| formula | system | theory | center-to-ligand d_min(Pd–C) [angstrom] | longest center-to-ligand Pd–C distance [angstrom] | palladium–oxygen distance [angstrom] | angle at Pd between the Cp ring center and O [degrees] |
|---|---|---|---|---|---|---|
| gaseous PdCp(OH)⁺ | doublet, cation of: (cyclopentadienyl)(hydroxo)palladium | ωB97X-D3(BJ) | 2.126 | 2.284 | 1.852 | 148 |